First-principles data

| Formula | Symmetry | Case | Method | Remark | Result |
|---|---|---|---|---|---|
| one F atom replacing one O atom in amorphous In-Ga-Zn oxide (In:Ga:Zn atomic ratio 1:1:2) | - | at an O site originally bonded to Ga at 1.84 Å, Ga at 1.88 Å, Zn at 1.97 Å | r2SCAN | a learned potential made the glass; not checked against measurements; one site in one model; in a larger cell the conduction band may take its electrons; includes a lasting rearrangement of the glass | (+1/-1) CTL below the CBM -0.98 eV |
| unimolecular decomposition of BCl2(NH3)(g) to BCl(NH3)(g) and Cl(g) | - | - | PBE0-D3(BJ)//ωB97X-D3(BJ) | not checked against measurements | bond strength (BDE, 0 K) 4.56 eV |
| regular Si-O bond near the interface of SiO2 on the polar faces of 4H-SiC | - | 0.1 Å into the amorphous SiO2 from interface 1, the Si face, (0001), of 4H-SiC against SiO2, total charge 0, reaction: Si-O + H2 → Si-H + H-O | HISS | one path at one site in one model; not checked against measurements | activation energy for the reverse reaction, Ea,r 0.89 eV |
| Σ83 (735)[11-2] symmetric tilt grain boundary in rock-salt TaC | - | - | RPBE | not checked against measurements | interfacial work of separation 3.28 J/m2 |
| low quartz (silicon dioxide) | - | Re_{Si} center, net spin 1 μB at charge +2 and 2 μB at charge +1 | r2SCAN | - | mass-weighted lattice relaxation ΔQ between the +2 and +1 charge states 2.39 amu^½ Å; ΔR_max between charge states +2 and +1 0.27 angstrom |
| a-InGaZnO (In:Ga:Zn = 4:2:3) | - | O atom (bonded to 2 In, 1 Ga and 1 Zn; 2.42 Å from the defect) at an O vacancy holding two H (charge +2; as one H on metal and a hydroxyl; the missing O was bonded to 3 In and 1 Zn; nearest metals In at 2.0 Å, Zn at 2.1 Å, In at 2.3 Å, In at 2.7 Å and Ga at 3.1 Å) | LAK on r²SCAN geometries | such values missed their lab check; a learned potential made the glass | ¹⁷O quadrupolar coupling constant C_Q -2.45 MHz |
| the aqueous oxidation of the Si-H bond of Si(SiH3)(NH2)(OH)-H (a cluster model of silicon with nitrogen) by H2O2 | - | 3 further explicit waters, etchant at 1 mol/L, multistep oxidation | ωB97M-V/SMD//B3LYP-D4 | this method missed its lab check; probably overstates the barrier, as another protonated group would leave first; probably too high, as this functional overestimates saddles with a long O-O bond | maximum Gibbs energy rise from the reactants or any minimum to a later transition state at 25 °C 90.2 kJ/mol; log10 k (Eyring, per bond, k in s⁻¹, 25 °C, 1 M etchant) -3.0; log_10 of the per-bond second-order Eyring rate constant (M⁻¹ s⁻¹) at 25 °C in the dilute limit -0.7 |
| reaction HfF2(NH3)(g) + e⁻ → HfF(NH3)(g) + F⁻(g) | - | - | B2GP-PLYP-D3(BJ)//ωB97X-D3(BJ) | not checked against measurements; the spin-orbit correction may lower a closed shell slightly too much | minimum energy thermochemically required for the reaction at 0 K 3.35 eV |
| gaseous MoOBr2⁻ | - | doublet, anion of: dibromooxomolybdenum | ωB97X-D3(BJ) | - | zero-point energy 0.120 eV |
| the gas-phase reaction Mo(MeCp)(CO)2(NO) → Mo(CO)2(NO) + MeCp | - | - | PBE0-D3(BJ) | - | shortest Mo-C bond to the ligand that leaves, measured in the reactant before dissociation 2.340 angstrom; longest Mo–C distance to the leaving group in the reactant 2.391 angstrom; sum of Wiberg-Mayer bond orders to the leaving ligand 1.09; Q_Bader(L), L = leaving ligand, reactant geometry -0.36 e; bond snapping energy (electronic, unrelaxed fragments) 551 kJ/mol |
| amorphous indium-gallium oxide (3:1 In:Ga) | - | O atom (bonded to 3 In; to 4 In without the defect; 3.52 Å from the defect) at interstitial H (charge +1; as a hydroxyl; nearest metals In at 2.7 Å, In at 2.8 Å, In at 2.8 Å, Ga at 3.0 Å and In at 3.2 Å) | LAK on r²SCAN geometries | such values missed their lab check; a learned potential made the glass; includes a lasting rearrangement of the glass | ¹⁷O quadrupolar coupling constant C_Q 3.81 MHz |
| single gas-phase pair of neutral He and Y atoms | - | lowest electronic state found, spin-unrestricted | scalar-relativistic r²SCAN | - | number of excess majority-spin electrons at a distance of 0.7 Å 3; number of excess majority-spin electrons at a distance of 0.8 Å 3; number of excess majority-spin electrons at a distance of 0.9 Å 3; number of excess majority-spin electrons at a distance of 1 Å 1 |
| hexagonal Zr5GeSb3 | P63/mcm | r2SCAN structure | PBEsol + Boltzmann transport with a constant mean free path | not checked against measurements | three-axis-averaged transverse orbital Δρ/ρ(0) at Bℓ = 100 T nm (ℓ the mean free path) 4.8 %; three-axis-averaged transverse orbital Δρ/ρ(0) at Bℓ = 1000 T nm (ℓ the mean free path) 89 %; orbital Δρ/ρ (B ∥ I, three-axis average, Bℓ = 100 T nm) 2.7 %; orbital Δρ/ρ (B ∥ I, three-axis average, Bℓ = 1000 T nm) 36 % |
| unsupported 5-cation-layer HfO2 (100) slab cleaved from the tetragonal P42/nmc phase | - | indexed on a 3.6 × 3.6 × 5.2 Å cell, bare | r²SCAN+rVV10 | not checked against measurements; the k-mesh can miss a band edge | electron affinity E_vac − EC (bulk EC, avg. of both faces) 1.02 eV |
| (Ga, Nb) co-doped monoclinic ZrO2 (P21/c) with 3.12% Ga and 3.12% Nb on the cation sites | - | stress-free, one quasi-random Zr30GaNbO64 cell | r²SCAN+rVV10 | - | effective coordination number of oxygen 3.4; average length of bonds to O 2.133 angstrom |
| first transition state in the aqueous cleavage of the Ge-O bond of GeH2(GeH3)-OH (a cluster model of germanium) by HF | - | 3 further explicit waters, etchant at 1 mol/L, associative path; at this point: Ge-F forms and 4 H transfers | B3LYP-D4/C-PCM | - | distance between the central Ge and the leaving O 1.972 angstrom; imaginary frequency magnitude 347 cm⁻¹; length of the forming Ge–F bond 2.162 angstrom; bond angle between the attacking and departing groups 171 ° |
| gas-phase dissociative electron attachment e⁻ + SnMe2I2 → SnMeI2 + CH3⁻ | - | - | ωB97M-V//ωB97X-D3(BJ) | not checked against measurements | minimum energy thermochemically required for the reaction at 0 K 2.75 eV |
| zinc blende Al0.67Sc0.33N with La on 8.33% of the cation sites | - | stress-free, one quasi-random Al28Sc16La4N48 cell | HSE06 on r²SCAN+rVV10 geometries | not checked against measurements | valence band edge relative to the wurtzite VBM, with levels aligned at the anions -0.01 eV; ΔEc relative to wurtzite (anion-aligned) -0.37 eV |
| the reaction CH3CH(CH)NC(CH3)NCH(CH3)CH3* → CH3CH(CH3)NC(CH3)N* + CH3CHCH* on Al/Co-terminated CoAl(110) | - | - | rev-vdW-DF2 | the program warned about an electronic state | r(C···N) of the scissile bond in the transition structure 2.12 angstrom; abs(ν_imag) at the TS, rigid slab 328 cm⁻¹; net charge on the adsorbate at the saddle point (Bader partitioning) -2.20 e; ZPVE correction to the forward barrier height -0.13 eV |
| CaTiO3 with the perovskite structure | - | (111) film at 0% biaxial strain, space group Pnma | HSE06 on r²SCAN+rVV10 geometries | not checked against measurements; its symmetry isn't settled | calculated VBM–CBM gap 3.93 eV |
| single gas-phase pair of neutral S and Hf atoms | - | lowest electronic state found, spin-unrestricted | scalar-relativistic LDA | unlike r2SCAN's | number of excess majority-spin electrons at a distance of 0.9 Å 0.00; number of excess majority-spin electrons at a distance of 1.1 Å 2; number of excess majority-spin electrons at a distance of 1.2 Å 2; number of excess majority-spin electrons at a distance of 1.3 Å 0.00 |
| cubic diamond (carbon) | - | Se_{C} center, neutral, 1e20 defects/cm³ | HSE06 (partly with r²SCAN force constants) + T-matrix and Boltzmann transport | the same calculation in r2SCAN missed its lab check; from a small supercell, whose images affect the defect strongly; rough, as an atom is too loosely held to be harmonic; rough, as it relaxed to another structure than r2SCAN's; that move may be an artifact of one k-point; rough, as its distortion may be an artifact of one k-point | mode-averaged phonon scattering rate at 4 THz due solely to defect-induced mass disorder 1.8 ns⁻¹; mode-averaged phonon scattering rate at 6 THz due solely to defect-induced mass disorder 16 ns⁻¹; mode-averaged phonon scattering rate at 8 THz due solely to defect-induced mass disorder 170 ns⁻¹; mode-averaged phonon scattering rate at 12 THz due solely to defect-induced mass disorder 210 ns⁻¹; mode-averaged phonon scattering rate at 16 THz due solely to defect-induced mass disorder 74 ns⁻¹; mode-averaged phonon scattering rate at 24 THz due solely to defect-induced mass disorder 75 ns⁻¹ |
| the reaction SiI4* → SiI3* + I* on Si-terminated tetragonal MoSi2(112) | - | - | harmonic transition-state theory on rev-vdW-DF2 | this method missed its lab check on barriers; the saddle is mainly another motion than the bond's breaking | lg(k_rev/s⁻¹) at 300 °C, site-normalised, unit coverages 3.4; log10 of the reactive sticking coefficient at 300 °C 0.0 |
| the gas-phase dissociative ionization e⁻ + FeH2(CO)4 → FeH(CO)4 + H⁺ + 2 e⁻ | - | - | r²SCAN-D4//ωB97X-D3(BJ) | not checked against measurements | minimum energy thermochemically required for the reaction at 0 K 16.37 eV |
| the gas-phase ion-pair formation e⁻ + Zr(SMe)4 → Zr(SMe)3⁺ (rearranged) + SMe⁻ + e⁻ | - | - | PBE0-D3(BJ)//ωB97X-D3(BJ) | not checked against measurements | minimum energy thermochemically required for the reaction at 0 K 8.16 eV |
| O diffusion along the Σ13 (431)[-111] symmetric tilt grain boundary in bcc Mo | - | - | r2SCAN | this method missed its lab check | activation energy Q for diffusion parallel to [-111], incl. any defect formation 0.83 eV; activation energy Q for diffusion parallel to [2-57], incl. any defect formation 1.37 eV |
| cubic Cu (copper) | Fm-3m | Al solute atom at an Cu lattice site, coherent TB on (111), | r2SCAN | not checked against measurements | E_seg at the site nearest the fault plane, negative for binding -0.043 eV |
| clean (110) surface of tungsten | - | tetrakis(dimethylamido)hafnium adsorbed on a full inhibitor layer of 2,2,6,6-tetramethyl-3,5-heptanedione (enol) (bound by Hthd → C11H19O2* + ½ H2; 1.3 per nm²), 1.48 nm² cell | r²SCAN+rVV10 | not checked against measurements | E_ads of the molecule (negative = bound) -0.93 eV |
| wurtzite AlN with Mg on 4.17% of the cation sites and Si on 4.17% of the cation sites | - | stress-free, one quasi-random Al44Mg2Si2N48 cell, uniform polarization reversal through the layered hexagonal structure | LDA | not checked against measurements | barrier height for polarization switching 197.6 meV per formula unit; energy difference between the reversed and initial states at fixed dopant positions 0.9 meV per formula unit; Ps = ΔP/2 along the c axis 136.1 μC cm⁻² |
| gaseous ZnEt(nPr) | - | name: ethyl(propyl)zinc | ωB97M-V//ωB97X-D3(BJ) | - | cation relaxation energy (E_relaxed − E_neutral geometry) -0.44 eV |
| a-InGaZnO4 at a low density of 4.75 g/cm³ | - | In atom (bonded to 4 O; to 5 O without the defect; 3.28 Å from the defect) at an O vacancy holding one H (charge -1; as H on metal; the missing O was bonded to 1 In, 1 Ga and 1 Zn; nearest metals Zn at 1.6 Å, Ga at 2.0 Å, In at 2.5 Å, Ga at 3.2 Å and Zn at 3.7 Å) | HSE06 on r²SCAN geometries | such values missed their lab check, which had only other elements; a learned potential made the glass; metals trap two of the electrons, and in HSE06 such forms are almost never as stable as charge +1 | ¹¹⁵In NQCC (C_Q) -263 MHz |
| bare Co(0001) | - | Mo atom (bonded to 2 O and 2 Cl, and to Co of the surface) of intact adsorbed MoO2Cl2, coverage 1.19 per nm² | r²SCAN on r²SCAN+rVV10 geometries | partly dissociated, with a bond stretched by over 18%; at best metastable, as a reacted form is lower | Bader effective charge of molybdenum in the ground state 1.80 e; final-state partial charge on Mo from Bader analysis, including the charge of the core hole 1.39 e; m_spin at the Mo site (ground state) -0.53 μ_B; local spin magnetic moment on Mo in the core-hole state -1.14 μ_B; core-hole-induced increase in the adsorbate's Bader electron count (overestimates CT) 1.20 |